{"compound": "bare a-InGaZnO4", "system": "C atom (bonded to O and Co) of intact adsorbed CoCp(CO)2, θ = 0.86 nm⁻²", "method": "r²SCAN on r²SCAN+rVV10 geometries", "remark": "one small patch, and a learned potential made the glass; a bond of the surface opens", "ground-state Bader charge of C [e]": 0.99}